DFT results

ZrTa2N2 (space group No. 194) by DFT-PBEsol → net magnetization 0.00 μB/atom
ZnIn2S4 (space group No. 82) by DFT-r2SCAN → net magnetization 0.00 μB/atom
Ge3S5 (space group No. 12) by r²SCAN+rVV10 → net magnetization 0.00 μB/atom
LaY2RhAl3Si2 (space group Amm2) by DFT-r2SCAN → net magnetization 0.00 μB/atom
MgMnTa2Se6 (space group Imm2) by r²SCAN+rVV10 (remark: the magnetic order is undecided) → net magnetization 0.05 μB/atom
Te8O17F15 (space group P-1) by DFT-HSE06 → net magnetization 0.00 μB/atom
HfSn3O5 (space group No. 107) by r²SCAN+rVV10 → net magnetization 0.00 μB/atom
TiSnO4 (space group No. 65) by DFT-r2SCAN → net magnetization 0.00 μB/atom